First-principles data

Al(C2H5)3* → Al(C2H5)2* + C2H5* on Al-terminated Al3Ta(110) with 7.2 CH3 nm⁻² preadsorbed, 1.4 nm² cell; optB88-vdW//rev-vdW-DF2 (remark: the same calculation in rev-vdW-DF2 missed its lab check on clean surfaces' barriers; the layer has a lower arrangement that the search missed; only an estimate, as no saddle converged); energy of the transition state relative to the gas-phase reactant 0.97 eV
reaction MoO2(acac)2* → MoO(acac)2* + O* on Mo(110) precovered with 9.1 CO per nm², 1.75 nm² cell, acac: acetylacetonate; RPBE//rev-vdW-DF2 (remark: the barrier may be too high, as the path starts above the reactants' lowest state); energy of the transition state relative to the gas-phase reactant 1.69 eV